Formula	Case	Method	Remark	Result
monoclinic zirconium dioxide	Ga_Zr–Nb_Zr center, in its lowest form at each charge	r²SCAN	not checked against measurements	relaxation volume ΔV_rel of the 0 charge state -5.6 Å³; slope of the defect formation energy versus biaxial strain in the (001) plane (tensile positive) for charge state 0 213 meV/%; ∂E_form/∂ε for [100] uniaxial loading with free lateral relaxation, tensile strain positive, charge 0 39 meV/%
Ho-doped polar orthorhombic Hf0.5Zr0.5O2 (Pca2₁) with Ho on 6.25% of cation sites and charge-compensating vacancies on 1.56% of O sites	stress-free, one quasi-random Hf15Zr15Ho2O63 cell, uniform polarization reversal with the polar and spacer layers swapping roles	PBEsol	the same calculation in r2SCAN+rVV10 missed its lab check; real films switch at far lower fields	intrinsic Ec from the steepest slope of the path (forward) 10.1 MV/cm; Ec,int from the path's maximum slope, backward direction 8.5 MV/cm
LaF3(0001)	ligand transfer F* + BCl3 → Cl* + BFCl2, which hands Cl to a top La atom (originally bonded to 9 F; already with 1 Cl in place of as many F), 1.33 nm² cell	HSE06-D3(BJ)//r2SCAN+rVV10	not checked against measurements	energy of the lowest-energy bound state located relative to the separated reactants -2.13 eV
perovskite-type GdScO3	(111) film at +2% biaxial strain, space group P21/c	r2SCAN+rVV10	not checked against measurements	ECN of Sc 6; maximum deviation of scandium from its ideal crystallographic position 0.00 Å; maximum deviation of oxygen from its ideal crystallographic position 0.73 Å